DFT results

formula; system; theory; remark; Bader charge summed over the atoms from the gas phase, transition state [e]; net Bader charge on the gas-derived atoms with the products adsorbed [e]
clean GaP(110); "reaction AsH2C(CH3)3(g) → AsHC(CH3)3* + H* (dissociative adsorption; AsHC(CH3)3 goes to the Ga atom and H to the P atom) at two bonded surface atoms (bare Ga and bare P), 1.25 nm² cell"; r2SCAN+rVV10; charges from the smooth valence density; 0.00; -0.59